Calculated properties

the Ni-Pd-Au-Zn compound NiPdAuZn₃ (I4/mmm, no. 139) ((110)-plane biaxial strain: +1.5%, cell clamped out of plane) was studied in r²SCAN, where its ⟨d_NN⟩ equals 2.618 Å, its distance from zinc to the closest atom in its first coordination shell equals 2.512 Å and its maximum first-shell bond length around zinc equals 3.051 Å.

the Mg-Rh-Pt compound Mg₆Rh₂Pt (P-3m1, no. 164) (+2% (0001) biaxial strain) was studied in r²SCAN, where its (0001) out-of-plane strain equals -1.048 %.

the Mn-Co-Pd-Ni compound MnCoPd₂Ni₂ (P2/m, no. 10) was studied in r²SCAN, where its magnetic moment per atom equals 1.30 Bohr magnetons per atom.

Within HSEsol, nickel tantalum fluoride (NiTaF₆) (I4/mmm, no. 139) is found to have a maximum site-projected spin moment of 1.009 Bohr magnetons.